Crystal  Symmetry  Method  Deformation potential Ξ of the conduction band [eV]
BaCuSiTe3  Pc, No. 7  strained cells' levels (r2SCAN, without spin-orbit coupling)  1.4
BiSc3S6  P21/m  strained cells' levels (r2SCAN, without spin-orbit coupling)  1.3
NaInS2  I-42d, No. 122  strained cells' levels (r2SCAN, without spin-orbit coupling)  2.1
TlPt2Se3  P-3m1, No. 164  strained cells' levels (r2SCAN, without spin-orbit coupling)  1.3